Relaxed structures from a DFT study of these cases:
- bulk polar (Pca21) Hf0.5Zr0.5O2; ordered alloy, stress-free
- bulk bcc W; stress-free
- a shorted capacitor of polar (Pca21) Hf0.5Zr0.5O2 (001) between W(110) electrodes; 8 cation planes thick, ordered alloy, bcc W strained to fit the film, abrupt single-domain model

They can include metastable forms, forms that only their symmetry keeps from distorting, and reference structures, such as a clean host or a free molecule. Many lattices were held, and may come from another functional. Learned potentials proposed many of the starting structures, and made any amorphous part.

A periodic stack of film and electrode (1 H, 24 Hf, 96 O, 55 W and 24 Zr atoms), relaxed in r2SCAN+rVV10 with its third lattice vector free:
200
Lattice="5.2453 0 0 0.0046 15.1053 0 -0.3872 3.6784 31.7396" pbc="T T T"
Hf 5.11 10.021 0.045
O 3.386 0.936 0.646
O 0.77 6.603 0.59
O 3.398 10.999 0.629
O 0.765 1.54 0.747
O 3.456 5.979 0.767
O 0.833 11.604 0.805
O 1.41 8.974 1.086
O 4.02 13.603 1.122
O 1.38 14.086 1.141
O 4.007 3.525 1.161
O 1.363 4.029 1.158
O 4.042 8.616 1.178
Hf 0.16 7.595 2.42
Zr 2.754 10.018 2.436
Zr 2.778 15.056 2.425
Hf 0.163 2.604 2.451
Zr 2.785 4.919 2.479
Hf 0.164 12.705 2.457
O 1.916 6.647 3.134
O 4.543 0.927 3.185
O 1.925 1.635 3.175
O 4.549 5.958 3.216
O 4.525 11.007 3.163
O 1.902 11.687 3.211
O 3.858 3.581 3.723
O 1.207 3.975 3.716
O 3.819 8.641 3.688
O 1.171 8.994 3.661
O 3.837 13.671 3.692
O 1.204 14.058 3.704
Zr 2.452 2.592 5
Hf 5.074 4.935 4.996
Zr 2.456 7.637 4.962
Hf 5.066 9.989 4.957
Zr 2.448 12.681 4.994
Hf 5.062 15.012 4.978
O 3.309 0.883 5.683
O 0.674 1.607 5.686
O 3.311 5.929 5.675
O 0.694 6.635 5.697
O 3.318 10.962 5.677
O 0.681 11.674 5.702
O 1.381 3.973 6.243
O 4.034 8.615 6.232
O 1.39 9.012 6.223
O 4.023 13.64 6.244
O 1.374 14.049 6.246
O 4.02 3.581 6.253
Hf 0.156 2.586 7.491
Zr 2.766 4.976 7.512
Hf 0.175 7.646 7.481
Zr 2.79 10.006 7.507
Hf 0.167 12.685 7.515
Zr 2.786 15.017 7.528
O 1.924 1.641 8.176
O 4.555 5.948 8.216
O 1.929 6.696 8.195
O 4.563 10.971 8.215
O 1.932 11.711 8.19
O 4.561 15.997 8.2
O 3.825 3.566 8.77
O 1.181 3.972 8.758
O 3.87 8.608 8.784
O 1.208 9.018 8.793
O 3.86 13.638 8.78
O 1.215 14.052 8.784
Hf 4.992 4.819 10.005
Zr 2.477 7.707 10.043
Hf 5.053 15.011 10.045
Zr 2.394 2.587 10.056
Hf 5.075 10.029 10.058
Zr 2.441 12.687 10.068
H 5.076 7.279 10.39
O 3.248 5.925 10.65
O 0.613 1.667 10.688
O 0.564 6.697 10.657
O 3.275 10.909 10.683
O 0.656 11.726 10.712
O 3.263 15.96 10.661
O 3.937 3.556 11.305
O 1.304 4.053 11.283
O 4.066 8.565 11.314
O 3.998 13.636 11.309
O 1.347 14.081 11.308
O 1.37 9.004 11.353
Hf 0.148 2.645 12.567
Zr 2.775 5.003 12.59
Zr 2.8 10.047 12.621
Hf 0.164 12.711 12.593
Zr 2.783 15.04 12.58
Hf 0.178 7.733 12.737
O 1.935 1.712 13.129
O 4.591 5.932 13.149
O 1.963 6.776 13.14
O 1.978 11.803 13.134
O 4.617 10.931 13.167
O 4.573 16.007 13.17
O 3.88 3.589 13.832
O 1.23 4.037 13.809
O 3.874 13.649 13.832
O 1.226 14.116 13.839
O 3.895 8.627 13.895
O 1.264 9.113 13.943
Zr 2.415 2.593 15.069
Hf 5.047 4.95 15.06
Zr 2.404 12.769 15.116
Hf 5.029 15.06 15.084
Zr 2.439 7.708 15.177
Hf 5.045 10.047 15.166
O 3.225 10.971 15.535
O 3.269 5.915 15.553
O 0.61 6.764 15.561
O 0.618 11.815 15.576
O 3.212 15.942 15.584
O 0.599 16.794 15.675
O 1.316 3.933 16.334
O 3.916 3.646 16.398
O 3.915 8.737 16.426
O 3.959 13.657 16.383
O 1.246 14.185 16.406
O 1.277 9.017 16.566
Hf 0.089 2.713 17.593
Zr 2.676 4.98 17.575
Hf -0.008 7.572 17.558
Zr 2.74 10.207 17.579
Hf 0.157 12.77 17.586
Zr 2.808 14.899 17.67
O 2.111 12.138 17.845
O 0.731 5.736 17.95
O 4.728 10.883 17.888
O 3.308 6.868 17.987
O 4.11 16.343 18.062
O 1.466 16.437 18.44
W 0.703 5.425 19.97
W 3.175 6.888 20.024
W 4.886 10.879 19.978
W 2.117 12.36 19.968
W 1.319 2.719 20.129
W 3.638 4.067 20.149
W 1.52 15.06 20.146
W 4.052 16.438 20.124
W 4.435 13.692 20.154
W 0.24 8.221 20.28
W 2.57 9.57 20.282
W -0.233 3.401 22.296
W 2.135 4.783 22.279
W 4.517 6.133 22.302
W 1.647 7.471 22.328
W 4.025 8.898 22.343
W 1.162 10.313 22.331
W 3.549 11.65 22.301
W 0.684 12.986 22.284
W 3.053 14.373 22.304
W 0.215 15.764 22.314
W 2.606 17.12 22.325
W 3.554 4.077 24.505
W 0.691 5.438 24.505
W 3.084 6.825 24.497
W 0.219 8.213 24.506
W 2.581 9.585 24.526
W -0.275 10.957 24.524
W 2.13 12.331 24.513
W 4.517 13.7 24.513
W 1.644 15.063 24.526
W 4.032 16.441 24.534
W 1.18 17.815 24.513
W 2.107 4.752 26.701
W 4.516 6.139 26.681
W 1.637 7.503 26.693
W 4.011 8.895 26.737
W 1.159 10.275 26.742
W 0.681 12.983 26.722
W 3.07 14.364 26.727
W 2.598 17.131 26.747
W -0.28 3.396 26.762
W 3.543 11.608 26.756
W 0.224 15.784 26.753
W 3.511 4.162 28.845
W 3.029 6.725 28.785
W 0.266 8.237 28.786
W 1.742 15.022 28.793
W 4.576 13.715 28.856
W 0.605 5.445 28.965
W 2.607 9.486 28.979
W 4.887 10.808 28.993
W 2.08 12.188 28.955
W 4.031 16.341 29.012
W 1.156 17.915 28.958
O 0.988 13.654 30.216
O 3.826 12.386 30.316
O 2.979 17.878 30.327
O 0.282 7.017 30.481
O 2.894 7.915 30.502
O 0.196 17.045 30.571
Zr 2.015 6.28 31.649
Hf 4.648 8.586 31.642
Zr 2.046 16.338 31.637
Zr 2.149 11.211 31.711
Hf 4.684 18.722 31.68
